hexagonal AlAg [P-6m2, no. 187], 1 + 1 superlattice by HSE -> density of electronic states g(E) within roughly 0.4 eV on either side of the Fermi level 0.210 states/eV per atom, VRH shear modulus G 38.40 GPa, Hill-averaged Young's modulus 101.4 GPa, Poisson's ratio (Hill) 0.320, longitudinal sound velocity v<sub>l</sub> (polycrystalline) 4.653 km s⁻¹, aggregate shear-wave velocity V<sub>S</sub> 2.393 km s⁻¹
trigonal TiNbCo<sub>2</sub>Cu<sub>2</sub> [P-3m1, no. 164] by GGA-PBEsol -> formation energy per atom 0.0 eV atom⁻¹